Calculations on the Mn3Ga4 (10-11) surface [#166] (10.6 Å film) with HSE06 yield an electron work function of 4.17 eV.
With LDA, we obtain for the CoNi4 (110) surface [#87] (11.6 Å film) an electron work function of 4.83 eV.
With PBEsol, we obtain for the VPdAu (110) surface [#107] (9.7 Å film) an electron work function of 4.79 eV.
With PBEsol, we obtain for the MgPd2As (001) surface [#62] (14.0 Å film) an electron work function of 4.46 eV.
With r2SCAN, we obtain for the HfTi2Sb (001) surface [#63] (5.9 Å film) an electron work function of 3.91 eV.
Calculations on F replacing O (site 2 of 2) in a sheet of CoSb2O3Br2 (1 in 12) with r2SCAN (remark: not the ground state; doubtful) yield an electron work function of 3.78 eV.
With rVV10, we obtain for the UAu2Al2 (110) surface [#67] (4.3 Å film) (remark: not the ground state) an electron work function of 4.32 eV.
Calculations on the Mg5Rh6Sn (010) surface [#65] (6.6 Å film) with PBEsol yield an electron work function of 4.38 eV.
Calculations on a 2D slab of FePd2O6 [#162] (3 layers) with LDA+U yield an electron work function of 7.47 eV.
Calculations on the CaScCu2Ga2 (11-20) surface [#164] (8.6 Å film) with vdW-DF yield an electron work function of 3.56 eV.
With PBEsol, we obtain for a (001) thin film of MgY2Se3 (about 9 Å thick (on the ordered crystal's own axes), with Sc for the outermost Y) an electron work function of 2.52 eV.
Calculations on the AuCu2In4 (100) surface [#12] (10.7 Å film) with r²SCAN+SOC yield an electron work function of 4.27 eV.
With N12, we obtain for the (100) surface of TaB2 [I41/amd] (9.5 Å film) an electron work function of 4.81 eV. Experimentally, TaB2 (P6/mmm) has a work function of 4.06 eV (extrapolated to 0 K from linear high-temperature dependence).
Calculations on the Zr3Ni4Si2 (10-10) surface [#189] (16.3 Å film) with HSE06 yield an electron work function of 3.80 eV.
Calculations on the dizirconium silicide (100) surface [#139] (7.7 Å film) with SG4 yield an electron work function of 3.42 eV.
With HISS+SOC, we obtain for a sheet of PtPdTe3Se (remark: doubtful) an electron work function of 5.35 eV.
Calculations on the Y4Ag2ZnAl (10-10) surface [#166] (5.8 Å film) with r²SCAN+SOC yield an electron work function of 3.40 eV.
With BEEF-vdW, we obtain for the ZrCuGe (001) surface [#129] (20.0 Å film) an electron work function of 3.47 eV.
Calculations on the AlNbC2 (11-20) surface [#166] (9.3 Å film) with r2SCAN yield an electron work function of 4.32 eV.
With HSE06, we obtain for the (110) surface of Rh3Pd [P4/mmm] (5.7 Å film) an electron work function of 4.98 eV.
With SOGGA, we obtain for the RhPt2Pd8 (001) surface [#12] (11.8 Å film) an electron work function of 4.96 eV.
With r2SCAN, we obtain for N replacing O (site 2 of 2) in a sheet of scandium oxyiodide (1 in 8) (remark: doubtful) an electron work function of 6.28 eV.
With PBEsol, we obtain for a (101) thin film of LaY2Sc2 (about 12 Å thick (on the ordered crystal's own axes), with Lu for the outermost Sc) an electron work function of 3.05 eV.
Calculations on the (101) surface of Sc5Cu4Al [P4/mmm] (12.6 Å film) with LDA yield an electron work function of 3.81 eV.